Computed values

With r2SCAN+rVV10, we obtain for the reaction Si-O + HBr → Si-Br + H-O of one molecule with one Si-O bond in MgSiO3 with an amorphous structure (for one 1.64 Å Si–O bond chosen for a low-energy transition state, attacked Si bonded to 4 O, leaving O bonded to 2 Si and 1 Mg at 124° and 130° to that bond) (remark: a learned potential made the glass; other bonds change too) a ΔZPE of the pre-reaction complex (vs. free molecule + bare glass) of 0.08 eV and a reaction-energy zero-point correction ΔZPE (free gas and pristine glass as reference) of 0.15 eV.
With r2SCAN+rVV10//rev-vdW-DF2, we obtain for Ru(PF3)5* dissociation into Ru(PF3)4* and PF3* on H-precovered Ru(0001) (7.5 H/nm²) (simulation cell of 1.59 nm² in the surface plane) (remark: the same calculation in rev-vdW-DF2 missed its lab check on clean surfaces' barriers; the barrier may be too high, as the path starts above the reactants' lowest state; no saddle was found on the path; the clean surface's value is doubtful) a change in energy of the proposed path's highest point on going from the clean to the covered surface, both measured from the gas of 0.74 eV.
Calculations on an O atom (bonded to 2 Ga and 1 Zn at 1.83 to 2.11 Å) in amorphous gallium-zinc oxide (2:1 Ga:Zn) (defect-free, melt-quenched sample 7) with r²SCAN (remark: such values missed their lab check; a learned potential made the glass) yield a ¹⁷O C_Q of -5.54 MHz and a quadrupole asymmetry parameter η of 0.89.
Calculations on a Zn atom (bonded to 4 O; 3.78 Å from the defect) at an O vacancy (charge 0; the missing O was bonded to 3 In and 2 Zn; nearest metals Zn at 1.6 Å, In at 1.9 Å, In at 2.4 Å, Zn at 2.4 Å and In at 2.7 Å) in amorphous indium-zinc oxide (1:2 In:Zn) with LAK on r2SCAN geometries (remark: such values missed their lab check; a learned potential made the glass; includes a lasting rearrangement of the glass) yield a ⁶⁷Zn quadrupolar coupling constant C_Q of -14.0 MHz.
Calculations on a vacancy of O next to a vacancy of O in ZrSiO4 (I41/amd) (charge -3, spin 1/2, about C1 symmetry, nucleus: Si with 4 O at 1.59 to 1.64 Å, 3.21 Å from the atom with the most spin) with HSE (remark: the isotropic part lacks core polarization) yield a smallest-magnitude principal value of the ²⁹Si hyperfine tensor of -16.9 MHz, a ²⁹Si hyperfine parameter A_2 (principal values ordered by magnitude) of -17.2 MHz and a ²⁹Si HF tensor principal value A_ii (largest in magnitude) of -20.6 MHz.
Calculations on the Hf-vacancy pair (Hf_Ga–V_Ga) in β-gallia (#12) (charge 0, spin 1, on the Ga site with 4 O at a mean 1.84 Å and the Ga site with 4 O at a mean 1.84 Å, about C2h symmetry, nucleus: O with 4 Ga at 1.88 to 2.10 Å, 2.77 Å from the atom with the most spin, mean of 4 alike) with r2SCAN on HSE06 geometries (remark: in a test radical the isotropic part was over 25% off the all-electron value) yield an isotropic ¹⁷O hyperfine constant A_iso of -2.24 MHz and an A_dip(¹⁷O) (A∥ = A_iso + 2A_dip) of -2.75 MHz.
Calculations on the In primary knock-on atom (PKA) in cubic indium(III) phosphide (#216) (primary knock-on atom with 4 bonds to P, given 17.2 eV of kinetic energy along [-1 -0.72 0.65], 11° from head-on with a bonded neighbor, aimed 0.5 Å wide of the P atom 2.5 Å ahead, one 144-atom simulation at 0 K) with r2SCAN molecular dynamics yield a number of surviving In vacancies of 0.00, a number of surviving P vacancies of 1, a final count of defect atoms (interstitials + shifted atoms + antisites) of 2, a like-atom replacement count of 0.00 and a final PKA displacement of 0.4 angstrom.
Calculations on MoO2Cl2 on GaN(0001) with 75% of the top-layer Ga atoms bonded to H (non-dissociative adsorption, θ = 0.95 nm⁻²) with r2SCAN+rVV10 (remark: the slab has an unscreened polarization field; at best metastable, as a reacted form is lower in r2SCAN+rVV10; a bond of the surface opens) yield a shortest O-Ga bond length between adsorbate and surface of 2.05 angstrom, a shortest Mo-H bond length between adsorbate and surface of 1.93 angstrom, a largest change in d(Mo–O) from the free to the adsorbed molecule of 0.051 angstrom and a largest change in d(Mo–Cl) from the free to the adsorbed molecule of 0.022 angstrom.
Calculations on the reaction Pb(Me2amd)* + F* → Pb vacancy + PbF(Me2amd)(g) (Me2amd = N,N'-dimethylacetamidinate) at a top Pb atom (originally bonded to 7 F) on β-PbF2(111) (1.35 nm² cell) with RPBE//r2SCAN+rVV10 (remark: not checked against measurements; may include a rearrangement of the surface; the vacancy's form may be peculiar to r2SCAN+rVV10) yield an energy to desorb the etch product of 0.77 eV.
With DD-r2SCAN, we obtain for the B-N pair (B_Si–N_Si) in elemental silicon-I (total magnetic moment 0 μB for q = 0 and 1 μB for q = -1) a charge-state transition level (0/−) referenced to the VBM of 0.88 eV and a charge-state transition level (0/−) under the CBM of 0.27 eV.
Calculations on the reaction S-S + CH3OH → S-OCH3 + H-S of one molecule with one S-S bond in GeS2 with an amorphous structure (single 2.06 Å S–S bond, a low-TS choice, attacked S linked to 1 S and 1 Ge, leaving S linked to 1 S and 1 Ge at an angle of 93° to the bond) with r2SCAN+rVV10 (remark: a learned potential made the glass; the highest of 2 saddles; a higher saddle may lie on the way) yield a calculated E_LUMO − E_HOMO at Γ for the TS cell of 1.72 eV.
With DD-r2SCAN, we obtain for vanadium (V, which isn't a vacancy) on Zn's site in wurtzite ZnO (P63mc) (net spin 1 μB at charge +2 and 2 μB at charge +1) a charge-state transition level (2+/+) referenced to the VBM of 1.58 eV and a charge-state transition level (2+/+) under the CBM of 1.77 eV.
With LAK ΔSCF on r2SCAN geometries, we obtain for a Hf atom (bonded to 7 O at 1.98 to 2.31 Å; bonded to the added O; 2.7 Å into the monoclinic HfO2(010) from the electrode's outer plane) at interstitial O (1.5 Å outside the electrode's outer plane) in a stack of Mo(110)/m-HfO2(010)/Mo(110) (+5.6 O/nm²) (remark: atoms' shifts narrowly missed their lab check; one small model of the interface; the shift's zero is unsure by a few tenths of an eV; the frozen core made Hf's shifts 21% too large in test molecules) a Hf 4f BE shift (zero at the mean line of defect-free monoclinic HfO2(010), 3–5.5 Å from the metal) of -0.70 eV.
Calculations on an O atom (bonded to 2 In and 1 Zn; 3.68 Å from the defect) at interstitial H (charge -1; as a hydroxyl; nearest metals Ga at 2.3 Å, Zn at 2.5 Å, Zn at 2.8 Å, Ga at 2.9 Å and In at 2.9 Å) in amorphous indium gallium zinc oxide with an atomic ratio of In:Ga:Zn = 2:3:1 with r²SCAN (remark: such values missed their lab check; a learned potential made the glass; it may ionize in a larger cell; metals trap two of the electrons, and in HSE06 such forms are almost never as stable as charge +1) yield a ¹⁷O C_Q of 4.98 MHz and a quadrupole asymmetry parameter η of 0.47.
With ωB97M-V/C-PCM//B3LYP-D4, we obtain for Ti–N bond cleavage in TiF3-NH2 (a cluster model of an oxidized titanium nitride surface) by HF2⁻ in aqueous solution (+3 explicit H₂O, c(etchant) = 1 mol/L, metal first coordinates the entering group, alternative to the most favorable path found) (remark: this method missed its lab check; the metal has fewer neighbors than in many solids, so may react far more easily than its film; the metal may hold too few waters; ωB97M-V's barriers on metals are below measured ones) a maximum Gibbs energy rise from the reactants or any minimum to a later transition state at 25 °C of 57.1 kJ mol⁻¹.
With r2SCAN ΔSCF on r2SCAN+rVV10 geometries, we obtain for a C atom (in C6H20Hf2N3O3; bonded to 3 H and N; one of 6 alike) of the adsorbed product of the step Hf-O-H* + Hf(NMe2)4 → Hf-O-Hf(NMe2)3* + HNMe2 (earlier: HfCl4 binds at O-H and loses Cl as HCl, then H2O replaces the grafted group's Cl with OH, releasing HCl (three times)) on α-cristobalite SiO2(101) with 4.9 single silanols per nm² (coverage 0.61 per nm²) (remark: not checked against measurements; the product may have lower forms) a core-level C 1s binding-energy shift relative to C bonded to 3 H and N in gaseous Hf(NMe2)4, a mean over 8 such atoms of -0.18 eV, an initial-state part of the C 1s shift relative to C bonded to 3 H and N in gaseous Hf(NMe2)4, a mean over 8 such atoms of 0.45 eV and a ΔE_FS for C 1s relative to C bonded to 3 H and N in gaseous Hf(NMe2)4, mean of 8 such atoms of -0.63 eV.
With HSE06 on r2SCAN geometries, we obtain for a Zn atom (bonded to 4 O; 3.97 Å from the defect) at interstitial H (charge -1; as a hydroxyl; nearest metals Zn at 2.6 Å, Zn at 2.7 Å, Zn at 2.9 Å, Ga at 3.0 Å and In at 3.2 Å) in amorphous In-Ga-Zn oxide (In:Ga:Zn = 1:3:6) (remark: such values missed their lab check; a learned potential made the glass; it may ionize in a larger cell; metals trap two of the electrons, and in HSE06 such forms are almost never as stable as charge +1) a ⁶⁷Zn quadrupolar coupling constant C_Q of 27.9 MHz.
Calculations on the reaction Sc(Me-amd)3* → Sc(CH3NC(CH3)NCH2)(Me-amd)2* + H* on Al/Sc-terminated Al3Sc(111) precovered with 10.3 Sc per nm² (2.03 nm² cell, Me-amd: N,N'-dimethylacetamidinate) with harmonic transition-state theory on rev-vdW-DF2 (remark: this method missed its lab check on clean surfaces' barriers; the barrier may be too high, as the path starts above the reactants' lowest state; the surface itself rearranges; may be too fast, as any rise to the separated fragments isn't counted) yield a log10 of the reactive sticking coefficient at 300 °C of 0.0.
Calculations on Ga-site Tc in cubic GaAs (charge 0, atom: As with 1 Tc at 2.39 Å and 3 Ga at 2.47 Å, 2.4 Å from the defect) with r²SCAN yield a ground-state Bader charge of As of -0.56 e and a change in As Bader charge relative to the perfect crystal of 0.11 e.
With r²SCAN, we obtain for an O atom (bonded to 2 Ga and 1 Zn; 3.69 Å from the defect) at interstitial H (charge +1; as a hydroxyl; nearest metals Ga at 2.2 Å, Ga at 2.4 Å, Zn at 2.5 Å, Zn at 2.7 Å and Zn at 2.9 Å) in amorphous Ga-Zn oxide (Ga:Zn = 1:2) (remark: such values missed their lab check; a learned potential made the glass) a ¹⁷O C_Q of 4.56 MHz and a quadrupole asymmetry parameter η of 0.64.
Calculations on the reaction B-C + CH3OH → B-OCH3 + H-C of one molecule with one B-C bond in SiBCN (amorphous, 8 at% H, model formula Si28B24N54C8H10) (lowest identified by screening such bonds) with rev-vdW-DF2 on r2SCAN+rVV10 geometries (remark: barely checked against measurements; the glass is a bond-switching model; this glass's gap and easiest reactions may be those of defects; probably about 0.2 eV too low, to judge by coupled cluster on molecules; the molecule may have easier ways to react) yield a reaction barrier measured from the free molecule and the empty glass of 0.89 eV.
With harmonic transition-state theory on rev-vdW-DF2, we obtain for SiH3N(CH3)2* → SiH2N(CH3)2* + H* on Cl-precovered, Si-terminated tetragonal WSi2(112) (8.0 Cl/nm²) (simulation cell of 1.24 nm² in the surface plane) (remark: this method missed its lab check on clean surfaces' barriers; the surface itself rearranges; the layer has a lower arrangement that the search missed; may include a further rebuilding of the surface; may be too fast, as any rise to the separated fragments isn't counted) a base-10 logarithm of the forward reaction rate constant in s⁻¹ at 200 °C of -4.5, a base-10 logarithm of the forward reaction rate constant in s⁻¹ at 300 °C of -1.7 and a base-10 logarithm of the forward reaction rate constant in s⁻¹ at 400 °C of 0.2.
With r2SCAN with a full core hole, we obtain for an O atom (neighbours Zn at 2.00 Å (which has 4 O), In at 2.08 Å (5 O), In at 2.23 Å (6 O), In at 2.27 Å (6 O)) in amorphous indium gallium zinc oxide with an atomic ratio of In:Ga:Zn = 3:2:1 (no defects, quench #7, broadening = 1 eV, energy calibrated to expt. ZnO peak) (remark: not checked against measurements; a learned potential made the glass) a X-ray absorption cross-section σ at O K-edge peak 1 of 4 of 1.34 Mb, an O K-edge absorption cross section at the 2nd of 4 peaks of 0.68 Mb, a peak absorption cross section σ_peak at the oxygen K edge (3rd peak out of 4) of 0.65 Mb and a photoabsorption cross-section σ at O K-edge peak 4 of 4 of 0.45 Mb.
With transition-state theory on PBEsol with r2SCAN+rVV10's prefactor, we obtain for Ti_1 on Au(100) (remark: the same calculation in r2SCAN+rVV10 missed its lab check on barriers; the adatom is metastable, as it's lower once it enters or rearranges the surface; functionals disagree on its spin) a single-path hopping rate in the most favorable direction at 25 °C of 6.3e-09 s⁻¹, a single-path hopping rate in the most favorable direction at 100 °C of 0.00010 s⁻¹, a single-path hopping rate in the most favorable direction at 250 °C of 6.1 s⁻¹ and a single-path hopping rate in the most favorable direction at 400 °C of 2700 s⁻¹.
Calculations on Al on Si's site next to Al on Si's site in Si2N2O (Cmc21) (in its lowest form at each charge) with HSE (remark: the supercell may bias an open shell's anisotropy; not checked against measurements) yield a shift of the defect formation energy on -1.5% hydrostatic volume change, q = +1, Fermi level pinned at the valence band maximum of 136 meV, a ΔE_form (-2% biaxial strain, (001) plane, q = +1, E_F at VBM) of 148 meV and a change in defect formation energy at -1% strain under uniaxial stress along [100], charge state +1, Fermi level at the VBM of 61 meV.
With ωB97M-V/C-PCM//B3LYP-D4 with no outer waters and a literature proton hydration energy, we obtain for the acid dissociation [Zr(C2H3O2)2(OH)2(H2O)] ⇌ [Zr(C2H3O2)2(OH)3]⁻ + H⁺ in water (ligand, in any protonation state: acetate) (remark: the same calculation in ωB97M-V/SMD missed its lab check) an acid ionization constant (pK_a) at 25 °C of 4.2.
With HISS, we obtain for S on As's site with added H near the interface of Al2O3 on As-terminated In0.5Ga0.5As(001) (4.0 Å into the In0.5Ga0.5As from interface 1, the upper As-terminated (001) face of In0.5Ga0.5As against Al2O3) (remark: one site in one model; its depth differs with its charge; the same calculation in HSE06 missed its lab check) a +2/0 CTL relative to the In0.5Ga0.5As VBM of 0.25 eV.
With r2SCAN + one-dimensional multiphonon theory with HSE06 coupling, we obtain for a Pd-on-Zr substitution (Pd_Zr) in monoclinic zirconium oxide (M_tot = 1 μ_B at q = -1, M_tot = 0 μ_B at q = -2, metastable state at q = -1) (remark: the carrier changes its orbital on the way; from an extrapolated curve; such values missed their lab check badly, and real capture can be far faster) a direct multiphonon-emission cross section for conduction-band electron capture at 300 K, q = -1 of 8.1e-22 cm².
With HSE, we obtain for a V_Si-3H complex near the Si3N4/Si(001) interface (1.2 Å deep in Si, measured from interface 1) (remark: one site in one model; includes a wider rearrangement of the stack; the carrier is trapped on other atoms nearby; not checked against measurements) a binding energy (positive if bound) relative to 3 separate atoms of interstitial H 8.5 Å into the Si (Fermi level at mid-gap of Si) of 5.36 eV and a binding energy (positive if bound) relative to 3 separate atoms of interstitial H 8.5 Å into the Si (Fermi level at the CBM of Si) of 5.09 eV.
With r2SCAN+rVV10 with HSE06 band edges, we obtain for Cu on Sb's site in BiSbTe3 (P2/m) (an ordered alloy, in the growth that favours it most, with chemical potentials relative to the elements of -0.14 eV for Cu and -0.33 eV for Sb) (remark: an unsure finite-size correction; not checked against measurements) a formation energy in the -2 charge state with the Fermi level at the valence band maximum of 0.85 eV and a defect formation energy E^f for a mid-gap Fermi level of 0.25 eV.
Calculations on a C atom (bonded to H and 2 C; one of 5 alike) of intact adsorbed SiPh(OMe)3 on amorphous Al2O3 with 7.2 OH per nm² (coverage 0.45 per nm²) with HSE06 ΔSCF on r2SCAN+rVV10 geometries (remark: not checked against measurements; one small patch, and a learned potential made the glass; the surface is metastable, as it has a lower form) yield a core-level C 1s binding-energy shift (relative to C bonded to H and 2 C in gaseous SiPh(OMe)3, a mean over 5 such atoms) of 0.07 eV.
Calculations on a Ga atom (bonded to 3 N at 1.88 to 1.89 Å; 2.3 Å from the defect's centre; 1.1 Å into the Al0.25Ga0.75N from the interface at the metal face (0001) of Al0.25Ga0.75N) at an N vacancy (charge +3; 1.2 Å into the amorphous Si3N4 from the interface at the metal face (0001) of Al0.25Ga0.75N) in a stack of Si3N4 on the polar faces of Al0.25Ga0.75N with r2SCAN ΔSCF on HSE06 geometries (remark: atoms' shifts narrowly missed their lab check; one small model of the interface) yield a defect-induced shift in the Ga 2p binding energy of the same atom of 1.95 eV.